UCo₂Ge₂ (space group #139) was studied in r2SCAN, where its shear modulus μ equals 70 GPa and its Young's modulus equals 180 GPa.
Within r2SCAN, Ba₂AlNbO₆ (space group #225) is found to have a shear modulus μ of 105 GPa and a Young's modulus of 262 GPa.
Within r2SCAN+D4, In2Se (space group P-3m1) is found to have a shear modulus μ of 18 GPa and a Young's modulus of 45 GPa.
Within r2SCAN, CaLaCoNiAl₄ (space group #11) is found to have a shear modulus μ of 43 GPa and a Young's modulus of 106 GPa.
Within r2SCAN, AgAl₅S₈ (space group #216) is found to have a shear modulus μ of 37 GPa and a Young's modulus of 97 GPa.
Within r2SCAN+rVV10, RbK2Sc9Te12 (space group C2/m) is found to have a shear modulus μ of 27 GPa and a Young's modulus of 67 GPa.
Within r2SCAN, BaB₄N₅H (space group #14) is found to have a shear modulus μ of 27 GPa and a Young's modulus of 69 GPa.
Within r2SCAN+rVV10, rhombohedral CsGeCl3 (space group R3m) is found to have a shear modulus μ of 9 GPa and a Young's modulus of 23 GPa.
Within r2SCAN, GdLu₇Mo₁₂O₄₈ (space group #1) is found to have a shear modulus μ of 34 GPa and a Young's modulus of 84 GPa.
AgCdBeAlS₄ (space group #7) was studied in r2SCAN+rVV10, where its shear modulus μ equals 27 GPa and its Young's modulus equals 72 GPa.
W₄Ni₆Pd₅ (space group #71) was studied in r2SCAN, where its shear modulus μ equals 93 GPa and its Young's modulus equals 248 GPa.
Within r2SCAN, Na₂W₆N₉ (space group #189) is found to have a shear modulus μ of 105 GPa and a Young's modulus of 265 GPa.